First-principles data

Formula  Case  Theory  Remark  log10 of the elementary-step rate constant in s⁻¹ from the adsorbed state at T = 25 °C  log10 of the elementary-step rate constant in s⁻¹ from the adsorbed state at T = 250 °C  log10 of the elementary-step rate constant in s⁻¹ from the adsorbed state at T = 600 °C
non-crystalline SiO2 bearing 4.1 fluorine atoms per nm²  etch step (*O)3SiF + HF(g) + H2O(g) → (*O)2SiF2 + *OH + H2O(g) (HF breaking the Si-O back bond, with H2O as the proton's relay), at the Si that starts bonded to F at 1.56, O at 1.61, O at 1.62 and O at 1.64 Å, whose 1.64 Å bond breaks, 1.45 nm² cell  transition-state theory on HSE06-D3(BJ)//r2SCAN+rVV10 with a ωB97M-V cluster correction  r2SCAN+rVV10 missed its lab check on barriers; one patch of a glass that a learned potential made; one site of one small amorphous model; the surface is metastable, as it has a lower form  -3.8  2.6  6.0